Relaxed structures from a DFT study of the aqueous oxidation of the Ge-Si bond of GeH(OH)2-SiH3 (a cluster model of SiGe) by H2O2 with F⁻; 3 further explicit waters, its parts already together, multistep oxidation

They can include metastable forms and fragments. Learned potentials proposed many of the starting structures.

The reactants' complex (1 F, 1 Ge, 14 H, 7 O and 1 Si atoms, charge -1, singlet), relaxed in B3LYP-D4 in a continuum of water:
24
pbc="F F F"
O -0.716 0.938 -1.04
Ge -1.661 -0.481 -0.412
O -0.455 -1.6 0.367
Si -3.271 0.258 1.205
O 3.015 1.275 -0.196
O 3.33 0.006 0.42
F 0.772 1.864 0.862
O 0.471 -0.134 2.487
O 1.009 0.185 -2.997
O 1.888 -1.663 -1.115
H -0.165 1.35 -0.31
H -2.136 -1.225 -1.668
H -0.119 -1.183 1.202
H -4.296 1.089 0.526
H -2.577 1.064 2.24
H -3.917 -0.921 1.833
H 2.138 1.525 0.238
H 2.828 -0.644 -0.152
H 0.578 0.682 1.919
H -0.239 0.08 3.11
H 0.482 -0.174 -3.726
H 0.345 0.508 -2.332
H 1.054 -1.719 -0.589
H 1.642 -1.081 -1.872

The products' complex (1 F, 1 Ge, 14 H, 7 O and 1 Si atoms, charge -1, singlet), relaxed in B3LYP-D4 in a continuum of water:
24
pbc="F F F"
O -2.275 -0.417 1.063
Ge -0.805 -0.433 2.067
O -0.001 1.145 2.115
Si 0.291 -3.145 0.825
O -0.08 -0.945 -2.637
O 0.37 -1.55 1.256
F 0.314 2.186 -0.241
O 1.708 -0.009 -0.759
O 1.09 4.623 -0.787
O -1.741 0.862 -1.26
H -2.119 0.03 0.183
H -1.124 -0.925 3.469
H 0.116 1.566 1.214
H 1.678 -3.657 0.732
H -0.468 -3.919 1.839
H -0.376 -3.292 -0.493
H -0.291 -1.858 -2.387
H 1.388 -0.549 -0.009
H 0.811 3.696 -0.562
H 1.262 0.863 -0.613
H 0.634 -0.669 -2.009
H 1.899 4.767 -0.276
H -1.006 1.433 -0.919
H -1.274 0.197 -1.814

An intermediate (1 F, 1 Ge, 14 H, 7 O and 1 Si atoms, charge -1, singlet), relaxed in B3LYP-D4 in a continuum of water:
24
pbc="F F F"
O -0.888 0.964 -2.091
Ge 0.619 2.071 -1.725
O 0.731 1.538 0.304
Si 2.135 -1.893 1.245
O -0.579 -1.437 1.106
O 0.652 -1.079 0.417
F 3.609 -2.572 1.887
O -2.348 0.315 -0.016
O 0.188 -1.656 -2.194
O -1.483 2.264 1.642
H -0.55 0.075 -2.331
H -0.323 3.308 -1.297
H -0.049 1.865 0.835
H 1.534 -3.236 1.02
H 1.812 -1.206 2.525
H 2.872 -1.187 0.157
H 1.048 -1.702 -2.638
H -3.223 0.004 -0.289
H -1.858 0.586 -0.856
H -1.24 -0.823 0.688
H 0.728 0.531 0.39
H 0.406 -1.496 -1.238
H -2.001 1.624 1.093
H -1.792 3.142 1.368

An intermediate (1 F, 1 Ge, 14 H, 7 O and 1 Si atoms, charge -1, singlet), relaxed in B3LYP-D4 in a continuum of water:
24
pbc="F F F"
O -0.162 1.028 1.935
Ge -1.463 1.314 0.575
O -0.294 0.417 -0.947
Si -1.837 -3.108 -0.174
O 2.259 -1.06 1.417
O 0.881 -1.341 1.744
F 2.147 0.612 -0.548
O 2.133 2.519 1.253
O -0.455 -2.211 -0.363
O -1.185 1.578 -3.348
H 0.465 -0.418 1.886
H -0.843 2.729 0.105
H 1.861 3.35 0.836
H -2.704 -2.533 0.885
H -2.539 -3.074 -1.477
H -1.512 -4.512 0.184
H 2.205 -0.456 0.613
H -0.434 -0.563 -0.895
H 0.719 0.541 -0.814
H 0.613 1.622 1.815
H -1.28 2.515 -3.122
H 0.083 -1.975 0.451
H 2.2 1.866 0.508
H -0.861 1.161 -2.52

An intermediate (1 F, 1 Ge, 14 H, 7 O and 1 Si atoms, charge -1, singlet), relaxed in B3LYP-D4 in a continuum of water:
24
pbc="F F F"
O -0.671 -1.005 -0.906
Ge 0.391 0.496 -1.487
O 1.34 0.715 0.128
Si -1.199 2.594 -2.265
O 2.456 -1.011 1.737
O 1.633 -2.198 1.749
F -2.213 3.894 -2.719
O -0.481 1.608 2.136
O 0.933 -3.234 -0.797
O -0.835 -1.106 1.765
H -1.56 -0.953 -1.291
H 1.549 -0.343 -2.177
H 0.785 1.192 0.78
H -1.735 2.421 -0.895
H -1.64 1.652 -3.32
H 0.087 3.307 -2.44
H 2.027 -0.412 1.04
H 0.715 -1.847 1.913
H -0.045 1.776 2.985
H -0.693 0.645 2.145
H 0.288 -2.505 -0.955
H 1.328 -2.973 0.06
H -0.859 -1.087 0.765
H -1.603 -1.626 2.046

An intermediate (1 F, 1 Ge, 14 H, 7 O and 1 Si atoms, charge -1, singlet), relaxed in B3LYP-D4 in a continuum of water:
24
pbc="F F F"
O 1.567 1.76 0.31
Ge 2.715 0.268 -0.115
O 1.453 -0.699 -1.231
Si -0.953 -3.007 1.864
O -0.724 0.397 1.656
O -0.039 -0.725 2.243
F -1.569 -4.537 1.693
O -1.725 1.954 -2.199
O 0.72 3.092 -1.819
O -1.155 -0.378 -0.797
H -2.369 2.522 -1.75
H 2.236 -0.6 1.197
H 1.694 -0.568 -2.16
H -2.167 -2.182 1.996
H -0.192 -2.823 0.616
H -0.127 -3.127 3.08
H 1.317 2.858 -2.545
H -0.852 2.413 -2.084
H 0.775 1.47 0.799
H 0.882 -0.663 1.862
H 1.067 2.587 -1.022
H -0.96 0.072 0.721
H -1.408 0.435 -1.296
H -0.188 -0.519 -1.017

An intermediate (1 F, 1 Ge, 14 H, 7 O and 1 Si atoms, charge -1, singlet), relaxed in B3LYP-D4 in a continuum of water:
24
pbc="F F F"
O 2.053 -2.791 0.568
Ge 2.6 -1.89 -1.05
O 1.64 -0.209 -0.667
Si -0.888 3.632 -0.171
O -1.763 1.734 1.27
O -1.633 2.11 -0.131
F -1.87 -2.045 -0.979
O -0.767 -0.042 -1.652
O -0.493 -2.577 1.385
O 0.205 0.081 1.629
H 2.723 -2.67 1.257
H 1.309 -2.499 -1.812
H 2.242 0.541 -0.785
H 0.457 3.545 0.438
H -1.727 4.614 0.551
H -0.823 3.92 -1.62
H -0.997 1.069 1.388
H -1.154 0.71 -1.151
H -1.385 -1.156 -1.278
H 0.191 -0.085 -1.328
H 0.449 -2.713 1.084
H -1.009 -2.485 0.559
H -0.144 -0.843 1.674
H 0.784 0.048 0.822

An intermediate (1 F, 1 Ge, 14 H, 7 O and 1 Si atoms, charge -1, singlet), relaxed in B3LYP-D4 in a continuum of water:
24
pbc="F F F"
O 0.926 -1.257 -1.365
Ge 1.846 0.422 -1.778
O 1.141 1.258 -0.124
Si -2.351 1.816 1.03
O 2.363 0.236 1.97
O 1.234 -0.065 2.823
F 2.019 -3.32 -1.892
O -1.756 -0.836 -2.01
O -1.385 0.737 0.231
O -0.152 -1.662 1.147
H 1.541 -2.423 -1.678
H 3.173 -0.143 -1.042
H -1.877 -0.267 -2.785
H -2.347 3.139 0.355
H -3.72 1.253 1.019
H -1.897 1.999 2.433
H 1.93 0.698 1.186
H -0.402 0.962 0.097
H 1.193 2.223 -0.215
H 0.018 -1.223 -1.744
H 0.731 -0.736 2.28
H 0.361 -1.605 0.303
H -1.749 -0.219 -1.241
H -0.842 -0.986 0.997
